{"compound": "PaYRa2O6", "space_group": "Fm-3m", "method": "r²SCAN", "ΔH_f [eV atom⁻¹]": -3.58}
{"compound": "BiSbS3", "space_group": "P2_1/m", "method": "r²SCAN", "ΔH_f [eV atom⁻¹]": -0.35}